DFT results

interstitial O near the interface of amorphous HfO2 on amorphous In3GaZn2O8, 0.4 Å into the amorphous In3GaZn2O8 from interface 1, bonded to 1 Hf + 1 O + 2 Zn at charge 0, bonded to 2 In + 2 Zn at charge -2 by DFT (r2SCAN) (remark: one site in one model; the glass itself may hold the carrier; not converged with the cell's size; the same calculation in HSE06 missed its lab check) → (0/-2) charge transition level above the VBM of amorphous In3GaZn2O8 0.56 eV
V_O–2H complex near the interface of a-Al2O3 on a-In3GaZn2O8, 5.2 Å from interface 1 on the amorphous Al2O3 side by TASK (remark: one site in one model; one charge is only metastable; the same calculation in HSE06 missed its lab check) → (+2/+1) charge transition level above the VBM of amorphous In3GaZn2O8 4.49 eV, (+2/0) charge transition level above the VBM of amorphous In3GaZn2O8 2.50 eV